DFT results

Compound & System & Functional & Remark & log10 of the forward rate constant in s⁻¹ at 200 °C & log10 of the forward rate constant in s⁻¹ at 300 °C & log10 of the forward rate constant in s⁻¹ at 400 °C \\
\hline
the reaction CC(O)O* → CO2* + C* on Ru(10-15) precovered with 14.8 O per nm² & 1.35 nm² cell & harmonic transition-state theory on RPBE//rev-vdW-DF2 & the layer rearranges into a higher form than its reference, and a lower one may exist; the search may have missed a lower arrangement of the layer & 8.8 & 9.7 & 10.3 \\